Computed values

crystal, symmetry, case, functional, remark, result
NiSi, Pnma, "dissolved Mn, rich limits set by the pure elements or spontaneous vacancies, ignoring other compounds", PBEsol on r2SCAN geometries, not checked against measurements, "activation energy for interstitial diffusion at equilibrium under Ni-rich conditions, referenced to the most stable site 3.22 eV; activation energy for interstitial diffusion at equilibrium under Si-rich conditions, referenced to the most stable site 4.40 eV"
gaseous GeHEt2⁻, -, "singlet, anion of: diethylhydridogermanium", ωB97X-D3(BJ), -, vibrational zero-point energy 3.700 eV
amorphous HfO₂ with 6.7 OH/nm², -, "reaction O-H* + Hf(MeCp)2Me(OMe) → O-Hf(MeCp)2(OMe)* + CH4 (Hf(MeCp)2Me(OMe) = methoxo(methyl)bis(methylcyclopentadienyl)hafnium) at a full inhibitor layer of butanethiol (bound by BuSH + OH* → C4H9S* + H2O; 3.3 per nm²), less one molecule per cell,, 1.19 nm² slab cell, gas phase at 10 Pa", transition-state theory on HSE06-D3(BJ)//r2SCAN+rVV10, not checked against measurements; one patch of a glass that a learned potential made; with estimated vibrations, "log k (base 10, k in s⁻¹) for the surface reaction from the adsorbed state at 250 °C 4.6"
the sublimation 1/2 Ga2(dmae)2Cl4(s) → GaC4Cl2H10NO(g), -, "molecular crystal, space group P21/c, 2 formula units per primitive cell", rev-vdW-DF2, "this method missed its lab check on differences between like compounds; probably too high, as the crystal has no thermal expansion or disorder", Δ_subS at 298 K and 1 bar 212 J/(mol K)
"In-Ga-Zn oxide (amorphous, 2:1:1 metal atomic ratio)", -, "Ga atom (neighbours O at 1.80, 1.83, 1.86 and 1.89 Å; nearest metal Ga at 3.13 Å; 2.51 Å from the defect) at interstitial H (charge +1; as a hydroxyl; nearest metals Ga at 2.5 Å, In at 2.7 Å, In at 3.0 Å, In at 3.3 Å and Zn at 3.5 Å)", r2SCAN, "not checked against measurements; a learned potential made the glass; without the cell's charged background, about 0.2 eV higher per unit of positive charge; with the core hole its sign may differ", "Ga 1s XPS binding energy shift (initial-state approximation) referenced to the mean of all Ga sites in the defect-free film 0.42 eV; Ga 1s BE shift (initial state only, same atom, defective minus pristine) 0.41 eV"
one N atom replacing one O atom in a-InGaZnO₄ at a reduced density of 5.24 g/cm³, -, -, HSE06 (relaxed in HSE06), "a learned potential made the glass; not checked against measurements, and a related check on crystals missed", standard deviation over sites of the effective correlation energy U 0.53 eV
beta-silicon carbide, -, substitutional Ga impurity at the C site, HSE06, not checked against measurements, lowest stable charge state -1 e
gas-phase DEA reaction HfF₃(OH) + e⁻ → HfF₂(OH) + F⁻, -, -, ωB97M-V//ωB97X-D3(BJ), not checked against measurements, thermochemical threshold at 0 K 3.61 eV
"wurtzite AlN alloyed with Zn and Ge at 12.5% and 12.5% of the cation sites, respectively", -, "single-domain, fully relaxed Al₃₆Zn₆Ge₆N₄₈ supercell, one special quasi-random structure", HSE06, not checked against measurements, elastic stiffness coefficient c11 (Voigt notation) 378 GPa; elastic stiffness coefficient c12 (Voigt notation) 135 GPa; elastic stiffness coefficient c13 (Voigt notation) 104 GPa; elastic stiffness coefficient c33 (Voigt notation) 373 GPa; elastic stiffness coefficient c44 (Voigt notation) 109 GPa
"Al(C₂H₅)₃Cl adsorbate on Al₃Ti(110), Al-terminated", -, -, rev-vdW-DF2, -, sum of net atomic Bader charges over the adsorbate -0.91 e; ΔΦ_ads at an area of 1.4 nm² per adsorbate 0.30 eV; top harmonic vibrational frequency of the adsorbed species 2999 cm-1
carbon, Fd3̄m, "Be–H defect pair (Be_C–Hᵢ), charge -1, Cs symmetry, local vibrational mode: the 3rd highest of 3", PBEsol at r2SCAN's lattice, -, wave number within the harmonic approximation 1378 cm-1
gaseous RuCpMe(CO), -, name: carbonyl(cyclopentadienyl)(methyl)ruthenium, ωB97M-V//ωB97X-D3(BJ), -, Ru 4d character of the added electron's orbital in the geometry-optimised anion 60 %; C 2p character of the added electron's orbital in the geometry-optimised anion 30 %; RMS radius of the excess-electron orbital in the relaxed anion 1.8 angstrom
adlayer of CH₃ on the Al termination of Al₃Ta(110), -, A = 1.4 nm², rev-vdW-DF2, -, work function at a coverage of 5.7 per nm² 4.71 eV; layer-averaged Bader charge of the adsorbates at a surface density of 5.7 nm⁻² -0.71 e; work function at a coverage of 7.2 per nm² 4.80 eV; layer-averaged Bader charge of the adsorbates at a surface density of 7.2 nm⁻² -0.69 e; work function at a coverage of 8.6 per nm² 4.65 eV; layer-averaged Bader charge of the adsorbates at a surface density of 8.6 nm⁻² -0.69 e
cyclo[CH(O)CHCHCHCHCH]_ad + O_ad → cyclo[CCHCH(O)CHCHCH]_ad + OH_ad on the (0001) surface of Ru, -, -, rev-vdW-DF2, this method missed its lab check, activation energy Ea (reference: reactants adsorbed separately) 1.78 eV
gaseous C6H6NO (SMILES Nc1ccc([O])cc1), -, -, ωB97M-V//ωB97X-D3(BJ), not checked against measurements, IP_ad 7.05 eV
the reaction Mo(acac)* + O* → Mo(CH3C(O)CHC(CH2)O)* + OH* on Mo(111), -, acac: acetylacetonate, rev-vdW-DF2, -, "C-H bond length in the transition state (breaking bond) 1.40 angstrom; hydrogen-oxygen distance in the activated complex (bond being formed) 1.22 angstrom; ν‡ (magnitude of the imaginary frequency, fixed slab) 1351 cm-1; q_ads(TS), net Bader charge -1.86 e; change in forward activation energy on including zero-point energy -0.12 eV"